{"compound": "La4SbTe2S", "space_group": "#10", "method": "r2SCAN+rVV10", "imaginary part of the interband dielectric function at 0.5 eV": 45, "imaginary part of the interband dielectric function at 0.75 eV": 23, "imaginary part of the interband dielectric function at 1 eV": 11, "imaginary part of the interband dielectric function at 1.25 eV": 5.1, "imaginary part of the interband dielectric function at 1.5 eV": 3.2, "imaginary part of the interband dielectric function at 2 eV": 3.6}